The (100) facet of ZrNb2C2 (Immm) (9.7 Å thick) was studied in r²SCAN+SOC, where its electronic density of states near the Fermi level (within about 0.2 eV) equals 0.406 states/eV per atom.

Within PBEsol, the (001) surface of HfZr5In6 (Immm) (13.2 Å film) is found to have an electronic density of states near the Fermi level (within about 0.2 eV) of 0.759 states/eV per atom.